Computed values

* otherwise clean A-face GaAs(111) in the 2×2 reconstruction, reaction C2H5* → C2H5(g) (desorption of a radical) at a surface Ga atom, next to an unterminated As atom, 1.66 nm² supercell: r²SCAN+rVV10 Ga-C interatomic distance before bond rupture 1.99 Å